{"compound": "bare (110) surface of rutile TiO2", "system": "top Ti atom (originally bonded to 5 O) carrying 2 CF3COO (the surface has 2 H on its O atoms), lateral cell area of 1.15 nm²", "method": "r2SCAN+rVV10", "remark": "a state may be metastable; sensitive to the slab's thickness", "Bader charge on Ti [e]": 2.36, "total Bader charge on the ligands [e]": -1.38, "outward shift of the Ti atom [Å]": 0.64, "shortest Ti–surface bond length [Å]": 1.91, "remaining back-bond count of the Ti atom to the surface": 5}